First-principles data

r²SCAN predicts that the β-tungsten monoboride (150) surface (Cmcm, No. 63) has a surface energy γ of 2.78 J/m².
r²SCAN predicts that the (101) surface of Ca2VPt7P3 (I-4m2) has a surface energy γ of 1.45 J/m².
r²SCAN predicts that the tetragonal TmAgMo2O8 (100) surface (P4/nnc, No. 126) has a surface energy γ of 0.42 J/m².
r2SCAN+rVV10 gives the (100) surface of PtTe (P42/m) a surface energy γ of 1.07 J/m².
r2SCAN+rVV10 predicts that the (131) surface of La2YO3 (C2/m) has a surface energy γ of 1.10 J/m².
r²SCAN gives the Fe2P-type Pt2Ge (11-21) surface a surface energy γ of 1.22 J/m².
r²SCAN gives the cubic RhNb31N32 (100) surface (Pm-3m, No. 221) (remark: perhaps lowered by a distortion) a surface energy γ of 1.07 J/m².
r²SCAN gives the beta-GaAlO3 (100) surface a surface energy γ of 0.84 J/m².
r²SCAN predicts that the monoclinic Y3Ni19B10 (201) surface (C2/m, No. 12) (non-spin-polarized) has a surface energy γ of 2.36 J/m².
r²SCAN predicts that the triclinic Ag8Zn3CoSc4F28 (01-1) surface (P-1, No. 2) (remark: may be polar) has a surface energy γ of 0.57 J/m².
r²SCAN gives the monoclinic Hg8Cd7SbO16 (120) surface (C2/m, No. 12) a surface energy γ of 0.49 J/m².
r2SCAN+rVV10 gives the monoclinic Cu2Ga2Te3Se (20-1) surface (C2, No. 5) a surface energy γ of 0.57 J/m².
r²SCAN gives the cubic FeGa4 (110) surface (Im-3m, No. 229) a surface energy γ of 1.12 J/m².
r²SCAN predicts that the rhombohedral Sr3Ta4O12F2 (12-32) surface (R-3m, No. 166) (remark: perhaps lowered by a distortion) has a surface energy γ of 1.18 J/m².
r²SCAN gives the rhombohedral Fe12Rh (11-20) surface (R-3, No. 148) a surface energy γ of 2.55 J/m².
r²SCAN predicts that the monoclinic Sc2Ti2N3 (201) surface (C2/m, No. 12) has a surface energy γ of 2.04 J/m².
r²SCAN predicts that the tetragonal TlCu15Zn8Ge8S32 (112) surface (P-4, No. 81) (remark: may be polar) has a surface energy γ of 0.50 J/m².
r²SCAN gives the hexagonal InHf4N3 (0001) surface (P6_3/mmc, No. 194) a surface energy γ of 1.87 J/m².
r²SCAN predicts that the orthorhombic Sc2Co2Al (013) surface (Immm, No. 71) has a surface energy γ of 1.63 J/m².
r2SCAN+U+rVV10 predicts that the triclinic MgV5O10 (10-1) surface (P1, No. 1) (remark: may be polar) has a surface energy γ of 1.10 J/m².
r²SCAN gives the monoclinic aluminum niobate (110) surface a surface energy γ of 0.80 J/m².
PBEsol predicts that the orthorhombic HfMoGe (101) surface (Pnma, No. 62) has a surface energy γ of 2.33 J/m².
r²SCAN gives the cubic Mg16OS15 (110) surface (I-43m, No. 217) a surface energy γ of 0.66 J/m².
r²SCAN predicts that the monoclinic Hf2TaC2 (11-1) surface (C2/c, No. 15) has a surface energy γ of 2.52 J/m².